Within a search for hops corrected in HSE06 (with a learned potential, which alone relaxed some or all structures), Cu₂CaO₄ in I4₁/a is found to have a HSE06 hybrid-functional diffusion barrier of oxygen vacancies along the easiest route of 1.37 eV.
Within a search for hops corrected in HSE06 (with a learned potential, which alone relaxed some or all structures), LiNiMnO4 in Imma is found to have a HSE06 hybrid-functional diffusion barrier of oxygen vacancies along the easiest route of 1.76 eV.
Within HSE06 (on a learned potential's structures, which DFT didn't relax again where its forces were small, with any size correction from that potential's own relaxations, and in HSE06's lattice), HfBa₂O₄ in I4/mmm (remark: here with no correction for the supercell's size) is found to have a HSE06 hybrid-functional diffusion barrier of oxygen vacancies along the easiest route of 0.81 eV.
double perovskite MoMgBa₂O₆ (ion: O, by: vacancy, directions: 1) was studied in a search for hops corrected in HSE06 (with a learned potential, which alone relaxed some or all structures), where its HSE06 hybrid-functional diffusion barrier of oxygen vacancies along the easiest route equals 1.30 eV.
Within HSE06 (on a learned potential's structures, which DFT didn't relax again where its forces were small, with any size correction from that potential's own relaxations, and in HSE06's lattice), rock-salt BaO in Fm-3m is found to have a HSE06 hybrid-functional diffusion barrier of oxygen vacancies along the easiest route of 0.80 eV.
NbNi₂BO₆ in Pnma was studied in HSE06 (on a learned potential's structures, which DFT didn't relax again where its forces were small, with any size correction from that potential's own relaxations, and in HSE06's lattice) (remark: here with no correction for the supercell's size), where its HSE06 hybrid-functional diffusion barrier of oxygen vacancies along the easiest route equals 1.35 eV.
Within a search for hops corrected in HSE06 (with a learned potential, which alone relaxed some or all structures), Sr3Fe2O5 in Immm (ion: O, by: vacancy, directions: 1) (remark: here with no correction for the supercell's size) is found to have a HSE06 hybrid-functional diffusion barrier of oxygen vacancies along the easiest route of 0.78 eV.
orthorhombic ScLaO₃ in Pnma was studied in a search for hops corrected in HSE06 (with a learned potential, which alone relaxed some or all structures), where its HSE06 hybrid-functional diffusion barrier of oxygen vacancies along the easiest route equals 0.52 eV.
Within a search for hops corrected in HSE06 (with a learned potential, which alone relaxed some or all structures), NaGdCu6O8 in Pm-3 (ion: O, by: vacancy, directions: 1) (remark: here with no correction for the supercell's size) is found to have a HSE06 hybrid-functional diffusion barrier of oxygen vacancies along the easiest route of 0.68 eV.
Within HSE06 (on a learned potential's structures, which DFT didn't relax again where its forces were small, with any size correction from that potential's own relaxations, and in HSE06's lattice), Ruddlesden-Popper SnBa₂O₄ in I4/mmm (remark: here with no correction for the supercell's size) is found to have a HSE06 hybrid-functional diffusion barrier of oxygen vacancies along the easiest route of 0.52 eV.
Within a search for hops corrected in HSE06 (with a learned potential, which alone relaxed some or all structures), Gd₂SrO₄ in Pnma (remark: here with no correction for the supercell's size) is found to have a HSE06 hybrid-functional diffusion barrier of oxygen vacancies along the easiest route of 0.57 eV.
Within HSE06 (on a learned potential's structures, which DFT didn't relax again where its forces were small, with any size correction from that potential's own relaxations, and in HSE06's lattice), V₂O₅ in Pmmn (remark: here with no correction for the supercell's size) is found to have a HSE06 hybrid-functional diffusion barrier of oxygen vacancies along the easiest route of 1.11 eV.
Within a search for hops corrected in HSE06 (with a learned potential, which alone relaxed some or all structures), Sn₄Cu₃CaO₁₂ in Im-3 (ion: O, by: vacancy, directions: 1) (remark: here with no correction for the supercell's size) is found to have a HSE06 hybrid-functional diffusion barrier of oxygen vacancies along the easiest route of 0.78 eV.
FeSiAsO₆ in P-31c was studied in HSE06 (on a learned potential's structures, which DFT didn't relax again where its forces were small, with any size correction from that potential's own relaxations, and in HSE06's lattice), where its HSE06 hybrid-functional diffusion barrier of oxygen vacancies along the easiest route equals 1.63 eV.
Within HSE06 (on a learned potential's structures, which DFT didn't relax again where its forces were small, with any size correction from that potential's own relaxations, and in HSE06's lattice), TiGeO₄ in Cmmm is found to have a HSE06 hybrid-functional diffusion barrier of oxygen vacancies along the easiest route of 1.34 eV.
Within a search for hops corrected in HSE06 (with a learned potential, which alone relaxed some or all structures), WGd₆O₁₂ in R-3 (remark: here with no correction for the supercell's size) is found to have a HSE06 hybrid-functional diffusion barrier of oxygen vacancies along the easiest route of 0.98 eV.